Calculated properties

compound; space group; case; theory; strain normal to the (10-10) plane [%]
rhombohedral ordered Sr0.5Ca0.5S; R-3m, no. 166; +1% (10-10) biaxial strain; DFT (r2SCAN); -0.648
Mg3Zn2Se2Te3; R3m; +1% biaxial strain in the (10-10) plane; DFT (PBEsol); -0.925
delafossite PdCoO2; R-3m; -0.8% biaxial strain in the (10-10) plane; DFT (r2SCAN); 0.674
rhombohedral MgCd2Zn2O5; R3m, no. 160; +2% (10-10) biaxial strain; hybrid DFT (HSE06); -2.228